Q: What does PW6B95-D3(BJ)//ωB97X-D3(BJ) give for the product complex for the gas-phase ligand-exchange reaction Ga(CH3)3 + BBr3 → Ga(CH3)2Br + BBr2CH3 (spin multiplicity 1) (remark: not checked against measurements)?
A: The enthalpy at 298 K with respect to the infinitely separated reactants is -148.8 kJ/mol.

Q: What does ωB97M-V/C-PCM//B3LYP-D4 give for the aqueous oxidation of the Si-C bond of Si(OH)2F-CH3 (a cluster model of a low-k organosilicate) by peracetic acid (stepwise oxidation mechanism, 3 additional explicit waters, etchant concentration 1 mol/L) (remark: this method missed its lab check; probably too high, as this functional overestimates saddles with a long O-O bond)?
A: The Gibbs energy of the second transition state relative to the separated reactants (C-O forms, Si-C breaks and O-O breaks, 25 °C) is 160.0 kJ/mol.

Q: What does DFT-HSE06 give for oxygen vacancy near the interface of (0001)-oriented GaN with HfO2 (0.8 Å deep in a-HfO2 on Ga-face GaN (0001), interface 1, 1 Ga + 2 Hf neighbours) (remark: one site in one model; a metastable level; includes a wider rearrangement of the stack; not converged with the cell's size; a lower structure may be missing; this method missed its lab check; includes rebonding)?
A: The ET,vert(+2→+1) − EV(GaN) is 3.48 eV, the energy gained by relaxing the defect in charge state +1 from the geometry of charge state +2 is 1.46 eV, the ET,vert(+1→+2) − EV(GaN) is 0.63 eV, the energy gained by relaxing the defect in charge state +2 from the geometry of charge state +1 is 1.39 eV and the configuration coordinate displacement ΔQ for the +2/+1 transition is 12.5 amu^½ Å.

Task: estimate the DFT-r2SCAN result for the F-43m phase of ZnSe with As-for-Se substitution at 6.25% of the Se positions (doping level 1.4×10²¹ cm⁻³) (regularly spaced neutral dopants, constrained to the pristine r2SCAN cell, no SO coupling) (remark: not checked against measurements; the mass is rough, as the band is strongly mixed).
Answer: relative band velocity at EF (doped/undoped, with the dopant-array band-folding correction) 1.03

Task: estimate the r2SCAN on r2SCAN+rVV10 geometries result for the reaction Sn-O + NH3 → Sn-NH2 + H-O of one molecule with one Sn-O bond in ZnSnO3 with an amorphous structure (one typical site with d(Sn–O) = 2.03 Å, CN(attacked Sn) = 6 O, CN(leaving O) = 1 Zn + 2 Sn, angles at O = 106° and 128° to this bond) (remark: the same calculation in r2SCAN+rVV10 missed its lab check on reaction energies; a learned potential made the glass; other bonds change too; the search is unsure in glasses with a metal; the energy may include a settling of the glass).
Answer: overall reaction energy from the free gas molecule and guest-free glass to the product (negative if downhill) 2.41 eV

Task: estimate the DFT-r2SCAN result for substitutionally Zr-doped MgZnO2 (Pmc21, 6.25% of Mg sites, 1.3×10²¹ cm⁻³) (chemically ordered alloy, periodic neutral impurities, r2SCAN lattice of the undoped host) (remark: not checked against measurements).
Answer: mean normal strain (εxx + εyy + εzz)/3 on freeing the cell 0.724 %, free-cell lattice strain along a 0.961 %, relaxed-cell strain along b 0.714 %, lattice strain parallel to c on releasing the cell constraint 0.498 %, (Δa/a)/N_dopant 5.47 Å^3 and calculated band gap change due to dopant-induced lattice strain alone -0.061 eV

Q: What does DFT-r2SCAN give for Ti at the fcc Al Σ19(331)[1-10] symmetric tilt grain boundary (Al substitutional site, 3.9 Å off the boundary plane, 1 solute/0.87 nm²) (remark: this method missed its lab check; may depend on the cell's size)?
A: The segregation energy from substitutional solution in bulk aluminum (negative when the solute is bound) is 0.19 eV.

Q: What does DLPNO-CCSD(T)/CBS//B3LYP-D4 plus ωB97M-V/SMD solvation give for the aqueous cleavage of the Si-Cl bond of Si(OSiH3)(OH)2-Cl (a cluster model of SiO2 with leftover Cl) by HF (explicit solvation by 3 further H2O, 1 mol dm⁻³ etchant, by an associative mechanism) (remark: this method missed its lab check)?
A: The Gibbs energy change ΔG for forming the prereaction complex from the separated reactants at 25 °C is 20.3 kJ/mol.